Simulation summary

Cd3MgTe4 (010) surface (space group Cm), t_film = 9.2 Å | GGA-PBEsol | surface energy: 0.3 J/m2
Sn4Zn (110) surface (space group Ccce), t_film = 11.3 Å | GGA-PBEsol | surface energy: 0.5 J/m2
Mg2Pt4Pd2B (space group I4/mmm), (101) surface, 4.6 Å film | r²SCAN+rVV10 | surface energy: 1.9 J/m2
In5PtY3 (10-10) surface (space group P-62m), t_film = 19.2 Å | r²SCAN | surface energy: 1.0 J/m2
BaGa2IrPt (100) surface (space group P4/nmm), t_film = 4.4 Å | HSE (remark: doubtful: it includes the strain energy of another functional's geometry) | surface energy: 1.0 J/m2
Au6CuIn2 (001) surface (space group P42/mnm), t_film = 4.0 Å | GGA-PBEsol | surface energy: 1.0 J/m2
CoV (space group Pm-3m), (110) surface, 12.1 Å film | SevenNet-l3i5 (machine-learned potential) | surface energy: 2.5 J/m2
L1₂-ordered AgPd3 (111) surface, t_film = 6.8 Å | r²SCAN | surface energy: 1.4 J/m2
CdHg2SeTe2 (010) surface (space group Cmc21), t_film = 3.9 Å | GGA-PBEsol | surface energy: 0.2 J/m2
Y3CuO (space group Cmcm), (100) surface, 3.6 Å film | r²SCAN+D3(BJ)-ATM (remark: doubtful: it includes the strain energy of another functional's geometry) | surface energy: 1.1 J/m2
Cs2LiSb (010) surface (space group Cmcm), t_film = 17.5 Å | PET-OMat-S (machine-learned potential) | surface energy: 0.3 J/m2
CaPt2Y (110) surface (space group Amm2), t_film = 10.0 Å | N12 (remark: doubtful: it includes the strain energy of another functional's geometry) | surface energy: 0.9 J/m2
As3In4P (11-20) surface (space group R-3m), t_film = 7.9 Å | GGA-PBEsol | surface energy: 0.6 J/m2
Ca2CuFeO3Se (space group P4/nmm), (100) surface, 3.8 Å film | GGA-PBEsol | surface energy: 0.7 J/m2
Ag6Al (0001) surface (space group R-3), t_film = 4.7 Å | DFT-LDA (remark: doubtful: it includes the strain energy of another functional's geometry) | surface energy: 1.3 J/m2
AsCu3Te4 (010) surface (space group Pmn21), t_film = 14.3 Å | HISS (remark: doubtful: it includes the strain energy of another functional's geometry) | surface energy: 0.4 J/m2